Calculated properties

| Crystal | Space group | System | Functional | Remark | Energy difference ΔE with respect to the P-62m arrangement having 50% dissimilar-atom pairs [meV atom⁻¹] |
|---|---|---|---|---|---|
| Zr₆GeSb₂ | P-62m | P-62m ordered phase, 42% dissimilar pairs | DFT-r2SCAN | doubtful: a label or description may not fit the structure that was computed | 80.64 |